| Formula | Case | Method | Remark | Interstitial H migration energy along [2-1-10] [eV] | Interstitial H migration energy along [01-10] [eV] |
|---|---|---|---|---|---|
| H diffusion along the coincidence interface of Ru(0001) with Ta-terminated WC-type TaN(0001) | matched at 16:13 surface cells, rotated by 13.9°, TaN strained by 2.2% and 2.2% | DFT-r2SCAN | this method missed its lab check; an idealized interface | 0.87 | 0.87 |